First-principles data

IGZO [P2/m, No. 10], Pt-on-Ga substitution, Ga and Zn ordered in rows, charge -1, atom: O with 1 Ga at 1.81 Å, 2 Zn at 1.98 to 2.23 Å and 1 Pt at 2.03 Å, 2.0 Å from the defect by PBEsol ΔSCF on r²SCAN geometries (remark: such values missed their lab check) → core-level O 1s binding-energy shift (relative to the same site in the perfect crystal) -0.52 eV, core-level O 1s binding-energy shift (relative to the mean over O's sites in the perfect crystal) -0.25 eV
α-quartz silicon dioxide [P3$_{2}$21, No. 154], As–Hf defect pair ($\mathrm{As_{Si}}$–$\mathrm{Hf_{Si}}$), charge +1, atom: O with 1 As at 1.67 Å and 1 Hf at 1.99 Å, 1.7 Å from the defect by PBEsol ΔSCF on r²SCAN geometries (remark: such values missed their lab check) → core-level O 1s binding-energy shift (relative to the perfect crystal) 1.24 eV